| Compound | Symmetry | Case | Method | Result |
|---|---|---|---|---|
| CaF2-type cobalt disilicide | - | - | PBE | average DOS within approximately ±0.2 eV of the Fermi level 0.333 states/eV per atom; average v_F 7.605 10⁵ m/s |
| monoclinic Ta5NbN3 | Cm | (001) biaxial strain, ε = -1% | PBE | average DOS within approximately ±0.2 eV of the Fermi level 0.360 states/eV per atom; strain energy per atom 3.935 meV atom⁻¹; average in-plane stress (σ_xx + σ_yy)/2 (tensile > 0) -4.610 GPa |